DFT results

DFT (r2SCAN) gives Ru substitution for Si at the (011) TB of C54 TiSi$_{2}$ (Si site, 2.0 Å from GB plane, Γ = 1/(1.13 nm²), axes a < b < c) (remark: not checked against measurements) a solute binding energy relative to a substitutional site in bulk TiSi$_{2}$, negative if bound of -0.35 eV.